Calculated properties

titanium(IV) oxide [P42/mnm], rutile-type lattice, shear plane (001), shear direction [010], with relaxation of all other stresses; r2SCAN meta-GGA; stiffness of the softest long-wavelength acoustic wave (at 1.4% shear strain): 45.9 GPa
NbAl3 [I4/mmm], D022 structure, in compression along [100], other stresses relaxed; r2SCAN meta-GGA (remark: past the first instability in r2SCAN); stiffness of the softest long-wavelength acoustic wave (at 12% compressive strain): 21.6 GPa
beryllium [P63/mmc], [2-1-10] tensile deformation with full transverse and shear relaxation; r2SCAN meta-GGA; stiffness of the softest long-wavelength acoustic wave (at 12.5% tensile strain): 16.8 GPa
PtCoO2 [R-3m], delafossite structure, in shear on (0001) along [0-110], other stresses relaxed; r2SCAN meta-GGA (remark: run without spin, though a magnetic state lies lower at the highest stress); stiffness of the softest long-wavelength acoustic wave (at 35% shear strain): 35.3 GPa
ZnO [P63mc], wurtzite structure, in biaxial tension in (10-10), equal strains in the plane, free along its normal; r2SCAN meta-GGA (remark: past the first instability in r2SCAN); stiffness of the softest long-wavelength acoustic wave (at 14% biaxial strain): -24.9 GPa
zinc monosulfide [P63mc], WZ, [2-1-10] tension, other σij = 0; r2SCAN meta-GGA; stiffness of the softest long-wavelength acoustic wave (at 22.5% tensile strain): 5.5 GPa
tantalum trialuminide [I4/mmm], D0_22, constant P = 4 GPa, tension ∥ [100], other stress components relaxed, stress and strain relative to the hydrostatically compressed cell; r2SCAN meta-GGA (remark: past the first instability in r2SCAN); stiffness of the softest long-wavelength acoustic wave (at 13.8% tensile strain): 19.9 GPa
GeTe [R3m], polar rhombohedral structure, in biaxial tension in (11-20), equal strains in the plane, free along its normal; r2SCAN meta-GGA; stiffness of the softest long-wavelength acoustic wave (at 6% biaxial strain): 1.2 GPa
boron monoarsenide [F-43m], stretched equally in all directions within (111), thickness unconstrained; r2SCAN meta-GGA; stiffness of the softest long-wavelength acoustic wave (at 16% biaxial strain): 35.1 GPa
niobium disilicide [P6222], C40 phase, under uniaxial tensile stress along [2-1-10]; r2SCAN meta-GGA; stiffness of the softest long-wavelength acoustic wave (at 15% tensile strain): 35.0 GPa
pentatungsten trisilicide [I4/mcm], W5Si3-type crystal, [001] tensile test, cell otherwise free to relax; r2SCAN meta-GGA (remark: past the first instability in r2SCAN); stiffness of the softest long-wavelength acoustic wave (at 7.5% tensile strain): -136.5 GPa; stiffness of the softest long-wavelength acoustic wave (at 12.5% tensile strain): 20.8 GPa; stiffness of the softest long-wavelength acoustic wave (at 20% tensile strain): -513.9 GPa; stiffness of the softest long-wavelength acoustic wave (at 30% tensile strain): -23.6 GPa
titanium disilicide [P6222], C40 structure, (0001)[01-10] shear, all other stress components relaxed; r2SCAN meta-GGA; stiffness of the softest long-wavelength acoustic wave (at 23.5% shear strain): 9.4 GPa
aluminium nitride [F-43m], fully relaxed (111)[11-2] shear deformation; r2SCAN meta-GGA; stiffness of the softest long-wavelength acoustic wave (at 31.5% shear strain): 15.5 GPa
iridium(IV) oxide [P42/mnm], rutile-type, pulled along [001] with all other stress components at zero; r2SCAN meta-GGA (remark: run without spin, though a magnetic state lies lower at the highest stress; past the first instability in r2SCAN); stiffness of the softest long-wavelength acoustic wave (at 15% tensile strain): 22.7 GPa
platinum dialuminide [Fm-3m], fluorite-type structure, uniaxial strain normal to (110), lateral lattice fixed; r2SCAN meta-GGA (remark: past the first instability in r2SCAN); stiffness of the softest long-wavelength acoustic wave (at 18% tensile strain): 14.7 GPa
elemental rhodium [Fm-3m], [111] tensile test at a constant confining pressure of 4 GPa, other stresses relaxed, stress and strain measured from the hydrostatically compressed state; r2SCAN meta-GGA (remark: run without spin, though a magnetic state lies lower at the highest stress; past the first instability in r2SCAN); stiffness of the softest long-wavelength acoustic wave (at 10% tensile strain): 50.4 GPa; stiffness of the softest long-wavelength acoustic wave (at 17.5% tensile strain): 2.0 GPa
indium monoarsenide [F-43m], stretched equally in all directions within (100), thickness unconstrained; r2SCAN meta-GGA; stiffness of the softest long-wavelength acoustic wave (at 18% biaxial strain): 3.8 GPa